DFT results

Compound & System & Theory & Remark & Result \\
\hline
clean Si(001)-(2×1) surface with rebonded SB step edges & reaction SiH4(g) → SiH3* + H* (dissociative adsorption) at the two atoms of the upper terrace's last dimer (bare Si and bare Si), cell cross-section 4.73 nm² parallel to the surface & transition-state theory on HSE06-D3(BJ)//r2SCAN+rVV10 & r2SCAN+rVV10 missed its lab check on barriers; the steps were kept buckled, though a level form with spins is lower in some methods & log10 r (r in s⁻¹ per free site), from the gas phase at 1 Torr and 400 °C 3.8; log10 r (r in s⁻¹ per free site), from the gas phase at 1 Torr and 600 °C 3.7; log10 r (r in s⁻¹ per free site), from the gas phase at 1 Torr and 800 °C 3.6; log10 r (r in s⁻¹ per free site), from the gas phase at 1 Torr and 1000 °C 3.6; lg(k/s⁻¹), adsorbed state → TS, at 400 °C 8.9; lg(k/s⁻¹), adsorbed state → TS, at 600 °C 9.5 \\
hydroxylated α-cristobalite SiO$_{2}$(101) (single silanols, 4.9 OH/nm²) & reaction O-SiHCl2* + H → O-SiHCl* + HCl (ligand's removal by a hydrogen atom; following O-H* + SiHCl3 → O-SiHCl2* + HCl; the grafted Si is bonded to one O of the surface), calculated in a cell of 1.63 square nanometers & transition-state theory on HSE06-D3(BJ)//r2SCAN+rVV10 with a CCSD(T) cluster correction & not checked against measurements & log10 of the barrier-crossing rate in s⁻¹ per vacant site from the gas phase at 100 °C and 1 Torr -7.7; log10 of the barrier-crossing rate in s⁻¹ per vacant site from the gas phase at 200 °C and 1 Torr -4.9; log10 of the barrier-crossing rate in s⁻¹ per vacant site from the gas phase at 300 °C and 1 Torr -3.1; log10 of the barrier-crossing rate in s⁻¹ per vacant site from the gas phase at 400 °C and 1 Torr -1.8 \\